Mg2CdSe2S [Cmc21] | PET-OMAD-S (machine-learned potential) | mean atomic volume: 26 Å^3/atom
Li4Nb3Mn3Te2O16 [Cm], +1.2% uniaxial strain along [010] | DFT-PBE (remark: not the ground state) | mean atomic volume: 13 Å^3/atom